Within r2SCAN meta-GGA, a neutral W vacancy in WV$_2$O$_8$ (Cm, No. 8) (μ_W at the W-rich limit) is found to have a formation energy of 13.39 eV.

A neutral Ta vacancy in Ta$_2$BaO$_6$ (P-31m, No. 162) (μ_Ta at the Ta-rich limit) was studied in r2SCAN meta-GGA, where its formation energy equals 15.11 eV.

Within r2SCAN meta-GGA, a neutral N vacancy in Mg$_2$AsN$_3$ (Cmc2$_1$, No. 36) (under N-rich growth conditions, 4a site at x = 0, y = 0.37, z = 0.87) is found to have a formation energy of 2.31 eV.

A neutral Ca vacancy in In$_2$Ag$_9$Ca (R-3m, No. 166) (μ_Ca at the Ca-rich limit) was studied in r2SCAN meta-GGA, where its formation energy equals 2.48 eV.

A neutral Sb vacancy in Mn$_2$La$_3$Sb$_3$O$_{14}$ (R-3m, No. 166) (μ_Sb at the Sb-rich limit) was studied in r2SCAN+U, where its formation energy equals 6.92 eV.

Within r2SCAN meta-GGA, a neutral Ir vacancy in IrSrO$_4$ (C2/c, No. 15) (μ_Ir at the Ir-rich limit) is found to have a formation energy of 5.03 eV.

Within r2SCAN meta-GGA, a neutral Li vacancy in scheelite-type BiLiF$_4$ (μ_Li at the Li-rich limit) is found to have a formation energy of 6.41 eV.

A neutral F vacancy in HfBaF$_6$ (Cmme, No. 67) (8m, x = 0, y = 0.07, z = 0.16, fluorine-rich environment) was studied in r2SCAN meta-GGA, where its formation energy equals 6.37 eV.

Within r2SCAN meta-GGA, a neutral La vacancy in Mg$_7$La$_4$Ge$_6$ (C2/m, No. 12) (La-rich chemical potentials, position 4i, (x, y, z) = (0.23, 0, 0.11)) is found to have a formation energy of 2.41 eV.

Within r2SCAN+rVV10, a neutral Se vacancy in cubic CdSe (F-43m, No. 216) (μ_Se at the Se-rich limit) is found to have a formation energy of 3.00 eV.

A neutral Ga vacancy in Ga$_{16}$Ru$_7$Zr$_6$ (Fm-3m, No. 225) (32f position, fractional coordinates 0.12, 0.12, 0.12, gallium-rich environment) was studied in r2SCAN meta-GGA (remark: ends as Ru on Ga's site beside a vacancy of Ru), where its formation energy equals 0.53 eV.

A neutral Sb vacancy in Na$_3$SbSe$_3$ (P2$_1$3, No. 198) (μ_Sb at the Sb-rich limit) was studied in r2SCAN+rVV10, where its formation energy equals 2.20 eV.

A neutral Zn vacancy in Zn$_2$CaSi$_2$ (I4/mmm, No. 139) (μ_Zn at the Zn-rich limit) was studied in r2SCAN meta-GGA, where its formation energy equals 0.36 eV.

Within r2SCAN meta-GGA, a neutral In vacancy in In$_2$Pt$_2$Sr$_3$ (Pbcm, No. 57) (Wyckoff 4d, x = 0.36, y = 0.9, z = 0.25, indium-rich growth conditions) is found to have a formation energy of 1.61 eV.

Within r2SCAN meta-GGA, a neutral S vacancy in MgS (F-43m, No. 216) (μ_S at the S-rich limit) is found to have a formation energy of 4.80 eV.

Within r2SCAN meta-GGA, a neutral Sc vacancy in rock-salt ScN (Fm-3m, No. 225) (μ_Sc at the Sc-rich limit) is found to have a formation energy of 8.94 eV.

Within r2SCAN meta-GGA, a neutral In vacancy in InMg$_2$AgS$_4$ (I-42m, No. 121) (μ_In at the In-rich limit) is found to have a formation energy of 5.19 eV.

Within r2SCAN meta-GGA, a neutral Ca vacancy in Ga$_3$Rh$_2$Ca$_3$ (Pnma, No. 62) (4c site (0.2, 0.25, 0.12), under Ca-rich conditions) is found to have a formation energy of 2.01 eV.

A neutral Y vacancy in AlZnY (P6$_3$/mmc, No. 194) (μ_Y at the Y-rich limit) was studied in r2SCAN meta-GGA, where its formation energy equals 3.31 eV.

Within r2SCAN meta-GGA, a neutral O vacancy in M'-TaLuO$_4$ (4g (0.27, 0.43, -0.0), oxygen-rich growth) is found to have a formation energy of 6.29 eV.

Within r2SCAN+U, a neutral Ni vacancy in Ta$_2$NiO$_6$ (P4$_2$/mnm, No. 136) (μ_Ni at the Ni-rich limit) is found to have a formation energy of 5.26 eV.

Within r2SCAN meta-GGA, a neutral Sc vacancy in SnFe$_6$Sc$_{12}$ (Im-3, No. 204) (μ_Sc at the Sc-rich limit) is found to have a formation energy of 0.64 eV.

A neutral O vacancy in Ta$_2$Sr$_2$O$_7$ (Cmc2$_1$, No. 36) (under O-rich growth conditions, 4a site at x = 0, y = 0.15, z = 1.0) was studied in r2SCAN meta-GGA, where its formation energy equals 6.51 eV.

A neutral P vacancy in SrNiP2O7 (P21/c) (site 4e at 0.33 0.2 0.02, P-rich) was studied in r2SCAN+U, where its formation energy equals 11.81 eV.

A neutral Zr vacancy in TiZr$_3$Pb$_4$O$_{12}$ (I4mm, No. 107) (Wyckoff position 4b (0, 0.5, 0.28), in the Zr-rich limit) was studied in r2SCAN meta-GGA (remark: Another defect let the crystal relax to a form that is 3 meV per atom lower, so the crystal is unstable at 0 K), where its formation energy equals 13.25 eV.

Within r2SCAN meta-GGA, a neutral Co vacancy in CoYGe (Pnma, No. 62) (μ_Co at the Co-rich limit) is found to have a formation energy of 0.55 eV.

Within r2SCAN meta-GGA, a neutral Ti vacancy in SnTi$_3$C (Cmcm, No. 63) (8f position, fractional coordinates 0, 0.38, 0.04, titanium-rich environment) is found to have a formation energy of 3.45 eV.

Within r2SCAN meta-GGA, a neutral Sc vacancy in Sc2WO6 (P42/mnm) (Sc-rich) is found to have a formation energy of 12.98 eV.

Within r2SCAN meta-GGA, a neutral O vacancy in In$_2$Ca$_4$O (I4$_1$/amd, No. 141) (μ_O at the O-rich limit) is found to have a formation energy of 6.82 eV.

A neutral Co vacancy in CoSb3 (Im-3) (Co-rich) was studied in r2SCAN meta-GGA, where its formation energy equals 2.50 eV.

A neutral S vacancy in Nb$_2$MgS$_4$ (Pnnm, No. 58) (4g (0.33, 0.87, 0), sulfur-rich growth) was studied in r2SCAN meta-GGA, where its formation energy equals 3.78 eV.

Within r2SCAN meta-GGA, a neutral Al vacancy in Al$_4$CdP$_4$Se (R3m, No. 160) (under Al-rich growth conditions, 3a site at x = 0, y = 0, z = 0.59) (remark: ends as Se on Al's site beside a vacancy of Se) is found to have a formation energy of 4.28 eV.